First-principles data

Formula & Space group & System & Functional & Remark & Result \\
\hline
non-crystalline In–Ga–Zn oxide with [In]:[Ga]:[Zn] = 10:1:1 & - & In atom (neighbours O at 2.13, 2.15, 2.16 and 2.17 Å; H at 1.82 Å; nearest metal In at 3.17 Å; 1.82 Å from the defect) at an O vacancy holding one H (charge -1; as H on metal; the missing O was bonded to 3 In; nearest metals In at 2.1 Å, In at 2.2 Å, In at 2.3 Å, In at 2.6 Å and In at 3.6 Å) & r2SCAN & not checked against measurements; a learned potential made the glass; it may ionize in a larger cell; metals trap two of the electrons, and in HSE06 such forms are almost never as stable as charge +1; without the cell's charged background, about 0.2 eV higher per unit of positive charge; with the core hole its sign may differ & initial-state indium 1s core-electron binding energy minus its mean value in the film without defects 0.55 eV; In 1s BE shift (initial state only, same atom, defective minus pristine) 0.43 eV \\
gaseous Mg(OAc) & - & name: (acetato)magnesium & PBE0-D3(BJ)//ωB97X-D3(BJ) & not checked against measurements & vertical ionization energy 6.99 eV; IE_ad 6.83 eV; EA (vertical) 0.73 eV; adiabatic electron affinity 0.88 eV; VDE (anion) 1.06 eV \\
non-crystalline Al2O3 with 7.2 surface OH groups per square nanometer & - & reaction O-H* + RuCpEt(CO)2 → O-RuEt(CO)2* + CpH (RuCpEt(CO)2 = dicarbonyl(cyclopentadienyl)(ethyl)ruthenium), 1.11 nm² cell, gas at 10 Pa & transition-state theory on rev-vdW-DF2//r²SCAN+rVV10 & this method missed its lab check on sticking probabilities; a higher saddle may lie on the way; includes a surface proton's move; one patch of a glass that a learned potential made; the slab has a lower form & log10 of the net rate per site in s⁻¹ at 150 °C, for this reaction in the absence of competing ones -7.4; log10 of the net rate per site in s⁻¹ at 250 °C, for this reaction in the absence of competing ones -6.4; log10 of the net rate per site in s⁻¹ at 350 °C, for this reaction in the absence of competing ones -5.6; log10 of the net rate per site in s⁻¹ at 450 °C, for this reaction in the absence of competing ones -5.1 \\
isolated neutral Li–Pd atom pair & - & lowest electronic state found, head-on collision, by centre-of-mass energy & scalar-relativistic PBE0 & not checked against measurements & closest-approach distance at 1 eV 1.524 angstrom; closest-approach distance at 3 eV 1.384 angstrom; closest-approach distance at 10 eV 1.165 angstrom; closest-approach distance at 30 eV 0.946 angstrom; closest-approach distance at 100 eV 0.704 angstrom; closest-approach distance at 300 eV 0.500 angstrom \\
the gas-phase dissociation AlCl2(OiPr)⁻ → AlCl(OiPr)⁻ + Cl & - & - & ωB97M-V//ωB97X-D3(BJ) & not checked against measurements & fragmentation energy at 0 K 3.85 eV \\
SiBCN glass (H atomic fraction 8%, model stoichiometry Si28B24N54C8H10) & - & one HF molecule, at one cell's bottleneck, centred 2.46 Å from the nearest atom of the undisturbed glass, closest contact H to C 1.97 Å & r²SCAN+rVV10 & not checked against measurements; the glass is a bond-switching model; for the intact gas, which may also react with the glass; the gas reacts beyond the saddle & ETS − E_gas for permeation (TS: highest point of the easiest path through the glass, gas: free-gas reference state) -0.13 eV; migration barrier from the lowest-energy site to the highest saddle point on the most favorable path through the glass 0.75 eV; ΔE_ZPE for the barrier to permeation 0.06 eV \\
amorphous SiO2 after drying, with 1.4 free OH/nm² and exposed, strained Si centers & - & N atom (bonded to H, C and N) of intact adsorbed 1,2,4-triazole, coverage 0.69 per nm² & HSE06 ΔSCF on r²SCAN+rVV10 geometries & not checked against measurements; one small patch, and a learned potential made the glass; the surface is metastable, as it has a lower form; less sure, as electrons probably drifted into a level that the hole pulls down & core-level N 1s binding-energy shift (relative to N bonded to H, C and N in gaseous triazole) 1.53 eV \\
ligand loss from W(N(CH3)2)2* to give W(N(CH3)2)* and N(CH3)2* on W(110) & - & - & r²SCAN+rVV10//rev-vdW-DF2 & this method puts whole depositions too far uphill & energy change of the surface reaction, each species adsorbed on its own 0.93 eV \\
amorphous Si3N4 surface with 4.3 NH2 nm⁻² and 4.3 NH nm⁻² & - & reaction N-H* + HfCl4 → N-HfCl3* + HCl at a full inhibitor layer of benzoic acid (bound by PhCOOH + NH2* → C7H5O2* + NH3; 4.3 per nm²), 1.16 nm² cell, gas at 10 Pa & transition-state theory on HSE06-D3(BJ)//r²SCAN+rVV10 & not checked against measurements; from a constrained structure, not a true saddle; its edge-sharing tetrahedra may be unusually reactive; one patch of a glass that a learned potential made; the final products' energy is unknown; the slab has a lower form; with estimated vibrations & log10 of the net rate per site in s⁻¹ at 150 °C, for this reaction in the absence of competing ones -34.7; log10 of the net rate per site in s⁻¹ at 250 °C, for this reaction in the absence of competing ones -28.4; log10 of the net rate per site in s⁻¹ at 350 °C, for this reaction in the absence of competing ones -24.1 \\
isolated neutral Ni–Cs atom pair & - & lowest electronic state found, head-on collision, by centre-of-mass energy & scalar-relativistic CCSD(T) & not checked against measurements & closest-approach distance at 3 eV 1.772 angstrom; closest-approach distance at 10 eV 1.572 angstrom; closest-approach distance at 30 eV 1.349 angstrom; closest-approach distance at 100 eV 1.092 angstrom; closest-approach distance at 300 eV 0.871 angstrom; closest-approach distance at 1000 eV 0.636 angstrom \\
tetragonal Hf0.5Zr0.5O2 (P42/nmc) whose cation sites are 6.25% Al and 3.12% Ce and whose O sites are 1.56% vacant for charge compensation & - & stress-free, one quasi-random Zr15Hf14Al2CeO63 cell & r²SCAN+rVV10 & the tetragonal cell is distorted, and is tetragonal only on average & mass density ρ 7.855 g/cm³ \\
surface reaction cyclo[CH(O)CHCHCHCHCH](ads) → C6H6(ads) + O(ads) on Ir(111) & - & - & rev-vdW-DF2 & not checked against measurements & energy change of the surface reaction, each species adsorbed on its own -0.51 eV \\
hexagonal Ru & P63/mmc & loosely packed step along the [1-100] direction on the (0001) facet, unreconstructed, one layer high, from the vicinal (11-26) surface with terraces 4.0 Å wide, mean of two alternating steps & RPBE on rescaled PBEsol geometries & such dipoles came out smaller than the few measured ones & step-edge dipole p_step per unit cell along the step (positive if the work function drops) 0.341 D \\
hexagonal TaN & P-6m2 & WC-type structure, in biaxial tension in (10-10), equal strains in the plane, free along its normal & r2SCAN & - & energy relative to the unstrained crystal at 12% in-plane biaxial strain 585.1 meV/atom; energy relative to the unstrained crystal at 14% in-plane biaxial strain 750.0 meV/atom; energy relative to the unstrained crystal at 16% in-plane biaxial strain 919.5 meV/atom; energy relative to the unstrained crystal at 17% in-plane biaxial strain 1004.1 meV/atom; energy relative to the unstrained crystal at 18% in-plane biaxial strain 1085.4 meV/atom \\
six-coordinated surface site of ScF3(100) & - & reaction Sc* + 3 F* + 2 SiCl4(g) → Sc vacancy + ScFCl2(g) + 2 SiFCl3(g) at a top Sc atom (originally bonded to 6 F), 1.62 nm² cell & r²SCAN+rVV10 & this method missed its lab check on which materials etch; includes a rearrangement of the surface; the vacancy's form may be peculiar to r2SCAN+rVV10 & energy of the overall reaction per atom removed 3.72 eV \\
Si3N4/Al0.25Ga0.75N structure with polar interfaces & - & N vacancy (charge -1; 1.8 Å into the amorphous Si3N4 from the interface at the N face (000-1) of Al0.25Ga0.75N; nearest its centre are Si at 1.8 Å, Si at 1.9 Å and N at 2.6 Å) in a stack & PBEsol on HSE06 geometries & atoms' shifts narrowly missed their lab check; one small model of the interface & N 1s ΔBE due to the defect (initial state, single atom, r = 3.3 Å from the defect centre) -0.05 eV; initial-state Si 2p core-electron binding energy shift (ΔCEBE) induced by the defect on one atom lying 3.4 Å from its centre, the lower in value of 2 classes at that radius -0.40 eV; defect-induced Si 2p core-level binding energy shift (initial-state approximation, single atom at 3.4 Å from the defect centre, higher-valued of 2 groups there) 0.07 eV; Si 2p ΔBE due to the defect (initial state, single atom, r = 3.5 Å from the defect centre) -1.39 eV \\
gaseous MnBr(CO)2 & - & name: bromodicarbonylmanganese & ωB97X-D3(BJ) & - & d(Mn–Br) 2.338 angstrom; distance from the manganese centre to a ligand carbon atom 2.029 angstrom; bond angle ∠(Br–Mn–C) 131 deg; θ_C-Mn-C 98 deg \\
the aqueous cleavage of the Si-O bond of SiF3-OSi(OH)3 (a cluster model of SiO2) by NH2OH (by its O) & - & 3 further explicit waters, etchant at 1 mol/L, associative path & ωB97M-V/SMD//B3LYP-D4 & this method missed its lab check & ΔG(separated reactants → product complex) at 25 °C -13.6 kJ mol⁻¹ \\
gas-phase reaction SiH3(iPr-amd) → SiH3 + iPr-amd & - & iPr-amd: N,N'-diisopropylacetamidinato & a collision-limit estimate on PBE0-D3(BJ) & not checked against measurements & upper-limit estimate of log10(k∞ / s⁻¹) at T = 200 °C -20.7; upper-limit estimate of log10(k∞ / s⁻¹) at T = 300 °C -13.7; upper-limit estimate of log10(k∞ / s⁻¹) at T = 400 °C -8.8 \\
CH2NH(ads) on CoAl(110) with Al/Co termination & - & - & rev-vdW-DF2 & - & length of the C–N bond in the adsorbed state 1.41 angstrom; length of the N–H bond in the adsorbed state 1.02 angstrom \\
H2O on clean NiO(100) & - & coverage 0.73 per nm², intact & r²SCAN+rVV10 & no Hubbard U & distortion energy of the surface on adsorption 0.05 eV; adsorbate contribution to the deformation energy 0.01 eV; adsorbate-slab interaction energy, excluding deformation energies -0.80 eV; non-local van der Waals contribution to the adsorption energy -0.13 eV; change in zero-point energy upon adsorption 0.10 eV; highest harmonic vibrational frequency of the adsorbate 3722 cm-1 \\
gaseous Hf(iPr)(OMe)3 & - & name: isopropyltrimethoxohafnium & ωB97M-V//ωB97X-D3(BJ) & - & C 2p contribution to the orbital from which the electron is removed in vertical ionisation 60 %; H 1s contribution to the orbital from which the electron is removed in vertical ionisation 15 %; Hf 5d contribution to the orbital from which the electron is removed in vertical ionisation 12 %; Hf 6s contribution to the orbital from which the electron is removed in vertical ionisation 5 %; r.m.s. radius of the orbital that loses an electron on vertical ionisation 1.7 angstrom \\
non-crystalline Al3O3N & - & one H2 molecule, at one cell's bottleneck, in a ring of 5 Al, 1 N and 4 O atoms, centred 1.59 Å from the nearest atom of the undisturbed glass, closest contact H to O 1.40 Å & r²SCAN+rVV10 & a learned potential made the glass; for the intact gas, which may also react with the glass & jump length across the barrier 4.3 angstrom; largest net host-atom displacement for the hop across the barrier 0.7 angstrom; migration energy Em for that individual jump from its shallower side, computed with coarser settings 0.39 eV; single-hop migration barrier from the deeper site (coarser settings) 1.41 eV \\
adsorbed Cu5 cluster on fully passivated Si(100)-(2×1) with one Si–OH and one Si–H bond per dimer and every OH on the same side of the dimer row & - & lowest form found, unreacted with the surface & rev-vdW-DF2 & the same calculation in r2SCAN+rVV10 missed its lab check; an atom lies within the surface; may include a change of the surface itself; includes the cost of raising sunken adatoms to the surface; rests on an intact structure that is metastable against reacting with the surface & energy to remove one atom from the cluster as an isolated adatom 0.74 eV \\